{"compound": "AlWO4", "space_group": "P2_1/c, #14", "system": "(010) facet, 9.0 Å thick layer", "method": "HISS", "remark": "doubtful", "electron affinity [eV]": 4.95}
{"compound": "FeSeS", "space_group": "P2_1/c, #14", "system": "(010) facet, 11.0 Å thick layer", "method": "r2SCAN+rVV10", "electron affinity [eV]": 4.85}
{"compound": "ordered Sr0.75Ca0.25S", "space_group": "P4/mmm, #123", "system": "(110) facet, 11.8 Å thick layer", "method": "DFT (PBEsol)", "electron affinity [eV]": 2.27}
{"compound": "RuOsTe4", "space_group": "P2/m", "system": "(110) surface, 12.8 Å film", "method": "DFT (r2SCAN)", "electron affinity [eV]": 4.15}
{"compound": "CsPbAs", "space_group": "R3m", "system": "(010) surface, 15.3 Å film", "method": "HISS", "electron affinity [eV]": 2.26}
{"compound": "mercuric fluoride (HgF2)", "space_group": "Fm-3m, #225", "system": "(110) facet, 3.9 Å thick layer", "method": "BEEF-vdW", "electron affinity [eV]": 6.24}
{"compound": "LuFrS2", "space_group": "P6_3/mmc, #194", "system": "(11-20) facet, 4.0 Å thick layer", "method": "HSE12", "electron affinity [eV]": 1.66}
{"compound": "AlCd2AgS4", "space_group": "I-42m, #121", "system": "(100) facet, 14.3 Å thick layer", "method": "vdW-DF2", "electron affinity [eV]": 5.55}
{"compound": "TaTiO4", "space_group": "P2_1/c, #14", "system": "(001) facet, 10.1 Å thick layer", "method": "HSE12s", "electron affinity [eV]": 3.47}
{"compound": "SnCa2Te3", "space_group": "P-3m1, #164", "system": "(11-20) facet, 8.9 Å thick layer", "method": "DFT (r2SCAN)", "electron affinity [eV]": 2.95}
{"compound": "Pb2SrF6", "space_group": "Immm, #71", "system": "(110) facet, 10.1 Å thick layer", "method": "mBEEF", "electron affinity [eV]": 2.15}
{"compound": "ReCsF6", "space_group": "R-3, #148", "system": "(11-20) facet, 8.0 Å thick layer", "method": "DFT (PBEsol)", "electron affinity [eV]": 5.46}
{"compound": "CuSrSb", "space_group": "P6_3/mmc, #194", "system": "(11-20) facet, 8.9 Å thick layer", "method": "DFT (PBEsol)", "electron affinity [eV]": 2.92}
{"compound": "Rh2SrO6", "space_group": "P-31m, #162", "system": "(11-20) facet, 10.4 Å thick layer", "method": "r2SCAN+D3(BJ)-ATM", "electron affinity [eV]": 5.70}
{"compound": "ordered WSe0.5Te1.5", "system": "2D sheet", "method": "optPBE-vdW", "remark": "doubtful", "electron affinity [eV]": 3.75}
{"compound": "ordered In0.6Al0.4Sb", "space_group": "R3m, #160", "system": "(11-20) facet, 9.0 Å thick layer", "method": "DFT (PBEsol)", "electron affinity [eV]": 4.00}
{"compound": "Sr2SiO4", "space_group": "P21/m", "system": "(010) surface, 14.2 Å film", "method": "hybrid DFT (HSE06)", "electron affinity [eV]": 1.51}
{"compound": "CdPb3S4", "space_group": "Imm2, #44", "system": "(100) facet, 6.1 Å thick layer", "method": "HSE12+SOC", "electron affinity [eV]": 4.21}
{"compound": "AsSe2", "space_group": "C2, #5", "system": "2D sheet, 1 ML", "method": "DFT (LDA)", "electron affinity [eV]": 3.80}
{"compound": "ordered In0.5Ga0.5As0.5Sb0.5", "space_group": "Cm, #8", "system": "(010) facet, 10.8 Å thick layer", "method": "sX-LDA", "electron affinity [eV]": 4.19}
{"compound": "CdPb2Te3", "space_group": "Immm, #71", "system": "(001) facet, 19.9 Å thick layer", "method": "WC", "electron affinity [eV]": 4.27}
{"compound": "InTlF3", "space_group": "C2/m, #12", "system": "(010) facet, 8.7 Å thick layer", "method": "HISS", "electron affinity [eV]": 2.72}
{"compound": "magnesium orthogermanate (Mg2GeO4)", "space_group": "Fddd, #70", "system": "(001) facet, 10.8 Å thick layer", "method": "HISS", "electron affinity [eV]": 2.92}
{"compound": "AgCaF3", "space_group": "R3c, #161", "system": "(11-20) facet, 5.9 Å thick layer", "method": "HISS", "electron affinity [eV]": 2.33}